Computed values

| Compound | System | Functional | Remark | Result |
|---|---|---|---|---|
| Sr-site-substituted SrTiO3 in the perovskite structure (4 Ba per 8 f.u.) | one quasi-random cell, (001) film clamped to the lattice of SrVO3, space group P42mc | r²SCAN+rVV10 | not checked against measurements; for one orientation of the dopants | share of O in the valence band edge 0.99; share of Ti in the conduction band edge 0.96 |
| rutile cell of 8 TiO2 formula units with substitution of 1 Er for Ti and 1 F for O | lowest-energy configuration found, relaxed to zero stress, space group Cm | r²SCAN+rVV10 | not checked against measurements; 4f levels left out | share of O in the valence band edge 0.97; share of Ti in the conduction band edge 0.95 |
| rutile cell of 16 TiO2 formula units with 1 Ti replaced with Y and 1 H inserted interstitially | most stable of the configurations tested, unstressed, P1 space group | r²SCAN+rVV10 | not checked against measurements; the rutile cell can't hold a distortion that may lower it | share of O in the valence band edge 0.97; share of Ti in the conduction band edge 0.95; share of O in the conduction band edge 0.05 |
| Y-doped rutile TiO2 with 2 Y replacing Ti and 1 O vacancy per 8 formula units | most stable configuration found, (101)-oriented film pseudomorphic on RuO2, P1 symmetry | r²SCAN+rVV10 | not checked against measurements; the rutile cell is partly reconstructed | share of O in the valence band edge 0.93; share of Ti in the conduction band edge 0.89; share of O in the conduction band edge 0.08 |
| perovskite-type SrTiO3 with 2 Ga on the Ti sublattice and 1 vacancy on the O sublattice per 8 formula units | lowest-energy config. found, stress = 0, s.g. Pmm2 | r²SCAN+rVV10 | not checked against measurements; its symmetry isn't settled | share of O in the valence band edge 0.99; share of Ti in the conduction band edge 0.95 |
| Sr-site-substituted SrTiO3 in the perovskite structure (4 Ba per 8 f.u.) | one quasi-random cell, (111) film at +2% biaxial strain, space group Cc | r²SCAN+rVV10 | not checked against measurements; for one orientation of the dopants | share of O in the valence band edge 0.99; share of Ti in the conduction band edge 0.88; share of O in the conduction band edge 0.10 |
| Al-doped rutile TiO2 with 2 Al replacing Ti and 1 O vacancy per 8 formula units | single stress-free SQS cell, Cm | r²SCAN+rVV10 | not checked against measurements | share of O in the valence band edge 0.98; share of Ti in the conduction band edge 0.96 |
| BaTiO3 perovskite | R3m phase under (111) epitaxial strain to match SrRuO3 | r²SCAN+rVV10 | not checked against measurements | share of O in the valence band edge 0.99; share of Ti in the conduction band edge 0.91; share of O in the conduction band edge 0.07 |